Al(CH3CH(CH2)CH3)2I adsorbed on Al/Cu-terminated η2-CuAl(001) (axes b < c < a) | rev-vdW-DF2 | ΔZPVE on adsorption -0.01 eV | net adsorbate charge (Bader partitioning of the electron density) -0.41 e | ΔΦ upon adsorption (1 adsorbate per 1.48 nm²) -0.16 eV | highest unscaled harmonic adsorbate frequency ω$_{max}$ 2997 cm⁻¹